Task: estimate the LAK on r2SCAN geometries result for a Zn atom (neighbours O at 1.90, 1.95, 2.03 and 2.05 Å; nearest metal In at 2.97 Å; 2.39 Å from the defect) at interstitial H (charge +1; as a hydroxyl; nearest metals Zn at 2.4 Å, Zn at 2.4 Å, In at 2.5 Å, Ga at 2.6 Å and Ga at 2.9 Å) in amorphous InGaZnO4 quenched at 3 K/ps (remark: such values missed their lab check; a learned potential made the glass; includes a lasting rearrangement of the glass).
Answer: zinc-67 quadrupolar coupling C_Q -20.3 MHz and ηQ 0.37